Calculated properties

HfCp2Cl2 adsorbed on bare α-MoO3(010), intact molecule, surface coverage 0.77 nm^-2 by r2SCAN+rVV10 (remark: the gap nearly closes, so it's sensitive to the cell and method) => E_def,surf 0.05 eV, adsorbate preparation energy 0.02 eV, interaction term of the adsorption energy, with adsorbate and surface in their deformed geometries -0.64 eV, nonlocal vdW term of the adsorption energy -0.48 eV
the reaction CCH2CHC* → CCHCHC* + H* on Rh(211) by RPBE//rev-vdW-DF2 (remark: not checked against measurements) => surface reaction energy ΔE, each adsorbate in its own cell -0.19 eV
H/Si(100)-(2×1) (1 ML, one H per dimer atom), F atom (in C4F5; bonded to C; F-C 1.36 Å) of reacted hexafluorobutadiene (split into C4F5 (on Si) and F (on Si)), coverage 0.85 × 10¹⁴ cm⁻² by r2SCAN ΔSCF on r2SCAN+rVV10 geometries (remark: its lab check passed, but had no case like this; other products may be lower) => BE(F 1s) relative to E_vac of the surface prior to adsorption (single-line experimental calibration) 691.79 eV
Mo(110) (clean surface), tetrakis(dimethylamido)hafnium adsorbed on a full inhibitor layer of (dimethylamino)trimethylsilane (bound by SiMe3(NMe2) → SiC5H14N* + ½ H2; 2.0 per nm²), 1.54 nm² supercell by transition-state theory on optB88-vdW//r2SCAN+rVV10 (remark: not checked against measurements; with estimated vibrations) => decadic logarithm of the molecular desorption rate constant in s⁻¹ at 150 °C 11.1, decadic logarithm of the molecular desorption rate constant in s⁻¹ at 250 °C 12.7
gaseous WF3(OH), name: trifluoro(hydroxo)tungsten by binary-encounter-Bethe (BEB) theory on Hartree-Fock orbitals with an ωB97M-V threshold (remark: not checked against measurements; Hartree-Fock's electronic state may differ from DFT's) => total ionization cross section at an incident electron energy of 10 eV 0.0970 Å², total ionization cross section at an incident electron energy of 12 eV 0.369 Å², total ionization cross section at an incident electron energy of 15 eV 0.730 Å², total ionization cross section at an incident electron energy of 20 eV 1.68 Å², total ionization cross section at an incident electron energy of 30 eV 4.23 Å², total ionization cross section at an incident electron energy of 50 eV 6.86 Å²
a-InGaZnO4 (cooling rate 270 K/ps), O atom (bonded to 1 In, 1 Ga and 2 Zn; to 1 In, 1 Ga and 1 Zn without the defect; 3.12 Å from the defect) at an O vacancy holding one H (charge -1; as H on metal; the missing O was bonded to 2 In and 2 Zn; nearest metals Zn at 1.9 Å, In at 2.0 Å, In at 2.5 Å, Zn at 2.8 Å and In at 3.5 Å) by r2SCAN (remark: not checked against measurements; a learned potential made the glass; metals trap two of the electrons, and in HSE06 such forms are almost never as stable as charge +1; includes a lasting rearrangement of the glass; without the cell's charged background, about 0.2 eV higher per unit of positive charge; with the core hole its sign may differ) => initial-state ΔBE(O 1s) vs. the O mean in the defect-free film 0.15 eV, O 1s binding energy shift without final-state effects, relative to the same atom in the absence of the defect 0.10 eV
cubic AgAuCl6Cs2 (Fm-3m, no. 225), geometry optimized at the r²SCAN level by r2SCAN + SOC + Boltzmann transport with a constant relaxation time (remark: the same calculation in r2SCAN missed its lab check on Hall coefficients for a constant mean free path; without dispersion, so weakly bound layers or chains may lie too far apart; the mean Hall coefficient's sign depends on the scattering that is assumed) => ordinary low-field Hall coefficient RH at 295 K (negative for electrons) 5.51 ×10⁻¹⁰ m³/C
gas-phase reaction [InH2(SMe)]2 → 2 InH2(SMe) by CCSD(T)//PBE0-D3(BJ) (remark: not checked against measurements) => heat of dissociation at 298 K 160.7 kJ mol⁻¹
gaseous InMe2(OSiMe3), name: dimethyl(trimethylsiloxo)indium by binary-encounter-Bethe (BEB) theory on Hartree-Fock orbitals with an ωB97M-V threshold (remark: not checked against measurements) => maximum total EI cross section 23.0 Å², E(σ_max) for electron-impact ionization 76 eV
gaseous Ga2I6 in the saturated vapor over solid Ga2I6, molecular crystal, space group P21/c, 2 formula units per primitive cell by r2SCAN+rVV10//rev-vdW-DF2 (remark: the same calculation in rev-vdW-DF2 missed its lab check on differences between like compounds; melting and decomposition are ignored) => vapor mole fraction yi at P_sat = 1 Torr 0.23
gaseous SH(OEt), name: ethoxohydridosulfur by r2SCAN-D4//ωB97X-D3(BJ) (remark: not checked against measurements) => ionisation energy (vertical) 9.22 eV, adiabatic ionization energy (AIE) 8.45 eV, electron affinity E(optimized neutral) − E(optimized anion) 0.60 eV, anion vertical electron detachment energy (VEDE) 2.36 eV
α-cristobalite SiO2(101) with 4.9 Si-CH3 per nm², recoil ejection of CH3 from the surface, kick along the outward normal to the group CH3 as a whole, which has 1 C-Si bond to the surface and whose C lies 0.70 Å below the highest atom, 1.63 nm² cell at 0 K by r2SCAN (remark: not checked against measurements) => energy cost of removing a neutral CH3 group with both fragment and surface held rigid 4.49 eV